diamond cubic elemental silicon in Fd3̄m, no. 227, interstitial gold, charge 0, spin 1/2, about Td symmetry, nucleus: Si with 4 Si at 2.34 to 2.35 Å, 4.83 Å from the atom with the most spin, mean of 4 alike
functional: r2SCAN on HSE06 geometries
remark: this charge is never the stable one; probably depends on the cell's size
net spin on the atom (in its Voronoi cell): 0.039 electrons